Calculated properties

Formula  Case  Functional  Remark  Shortest H_ads–Cu_surf bond distance [Å]
dimethylaminosilane (DMAS) adsorbed on a bare Cu(110) slab  intact molecule, surface coverage 0.93 nm^-2  rev-vdW-DF2  at best metastable, as a reacted form is lower in r2SCAN+rVV10  1.63